DFT results

Calculations on the (110) surface of La2Rh2Au (space group Cmmm) (7.6 Å film) with HSE yield a work function of 2.6 eV.
Calculations on a neutral O vacancy (site 5 of 8) in CdZn7O8 (space group P3m1) (64-atom cell, from the pure elements) with GGA-PBEsol yield a formation energy of 3.9 eV.
With r²SCAN, we obtain for Au<sub>Cu</sub> (4-fold site) in As<sub>4</sub>Ca<sub>2</sub>Cu<sub>3</sub>Ni (space group P-4m2) (site fraction 1/12) a substitution energy of 0.5 eV.
With r²SCAN, we obtain for Pt<sub>Cu</sub> (site 1 of 3) in Cu<sub>3</sub>La<sub>2</sub>NiSi<sub>4</sub> (space group P-4m2) (site fraction 1/9) a density of states within about 0.4 eV of the Fermi level of 0.367 states/eV per atom.
With LDA, we obtain for VO<sub>2</sub> (vanadium(IV) oxide) (space group C2/m) a density of states within about 0.4 eV of the Fermi level of 0.530 states/eV per atom, a spin polarisation near the Fermi level of 73.17 % and a largest spin moment on one atom of 1.458 μB.
Calculations on V<sub>Ti</sub>[0] in In<sub>2</sub>TiO<sub>5</sub> (indium titanate) (space group Cmcm) (32-site supercell, all Δμ = 0 relative to the elemental phases) with LDA (remark: doubtful: it includes the strain energy of another functional's geometry) yield a formation energy of 13.0 eV.
Calculations on a (110) film of CoPtCuAl5 (about 8 Å thick) with r²SCAN yield a magnetic moment of 0.1 μB per atom.
With r²SCAN, we obtain for Ar<sub>i</sub>[0] in AsP<sub>5</sub>Y<sub>6</sub> (space group C2/m) (36-atom supercell) a largest shift of a host atom of 0.256 Å.
Calculations on Mg<sub>i</sub>[0] in Ca<sub>3</sub>MgO<sub>4</sub> (space group Pmmm) (32-site supercell, all Δμ = 0 relative to the elemental phases) with LAK (remark: doubtful: it includes the strain energy of another functional's geometry) yield a formation energy of 5.7 eV.
With LDA, we obtain for AlGa<sub>2</sub>In<sub>3</sub>P<sub>6</sub> (space group Cm) (remark: doubtful: it includes the strain energy of another functional's geometry) a formation energy of -0.3 eV per atom.
With BLYP, we obtain for V<sub>Ti</sub>[0] (14-fold site) in Al<sub>6</sub>Ti<sub>7</sub> (space group R-3m) (52-atom supercell) a density of states within about 0.4 eV of the Fermi level of 0.924 states/eV per atom.
Calculations on Mo<sub>2</sub>Nb<sub>3</sub>Si<sub>2</sub>V (space group Pmm2) with PET-OMat-S (machine-learned potential) yield a shear modulus (Hill average) of 93.65 GPa, a Young's modulus (Hill average) of 241.3 GPa, a highest zone-centre vibration of the computed cell of 326.5 cm⁻¹, an energy of mixing from V2MoSi and Nb2MoSi in the P42/mmc structure of 19.72 meV/atom, a Poisson's ratio (Hill average) of 0.288 and a longitudinal speed of sound in a polycrystal of 6.386 km/s.
With PET-OMAD-S (machine-learned potential), we obtain for Al<sub>Si</sub> (5-fold site) in FeLaSi<sub>2</sub> (space group Cmcm) (site fraction 1/16) a substitution energy of 1.2 eV.
Calculations on CdHg2STe2 (space group Cmc21) with LDA (remark: doubtful: it includes the strain energy of another functional's geometry) yield a formation energy of -0.3 eV per atom.
With r2SCAN+D4+SOC, we obtain for ordered ZnSe<sub>0.5</sub>Te<sub>0.5</sub> (space group Cm) a calculated widest gap near the Fermi level of 1.403 eV and a calculated gap between filled and empty levels of 1.403 eV. Experiment gives ZnSe0.5Te0.5 (alloy, F-43m) a band gap of 2.12 eV.
With r2SCAN+rVV10, we obtain for ordered W<sub>0.8</sub>Mo<sub>0.2</sub>(1 0 0) (space group I4/m) (10.6 Å slab) a surface energy of 4.3 J/m².